Calculations on Ni2HfTiO6 (R3) with LDA+U (remark: doubtful: it includes the strain energy of another functional's geometry) yield a ΔE_mix vs. R-3 NiTiO3 and R-3 NiHfO3 of 1.252 meV per atom.